ScZn11Si (C2/m) by r²SCAN → states at the Fermi level 0.23 per eV per atom